First-principles data

At the r2SCAN level, BaGe5 (Imma) shows an E$_f$ of -0.19 eV/atom. At the r2SCAN+U level, Mn$_3$O$_2$F$_2$ (Imma, orthorhombic) shows an E$_f$ of -2.33 eV/atom.